Calculated properties

| crystal | symmetry | case | theory | remark | result |
|---|---|---|---|---|---|
| HZO (HfZrO<sub>4</sub>) | P2<sub>1</sub>, #4 | B in an interstitial position, an ordered alloy | r2SCAN with HSE06 band edges | a lower state may be missing; such peaks were too low in GaN | emission peak if radiative (hole capture at charge +1) 2.36 eV |
| gas-phase reaction cyclo[CH(CH3)CH2CH2CH2CH2CH2] → cyclo[CH2CH2CH2CH2CH2CH] + CH3 | - | - | r2SCAN+rVV10//PBE0-D3(BJ) | - | reaction enthalpy at 298 K 335.3 kJ/mol |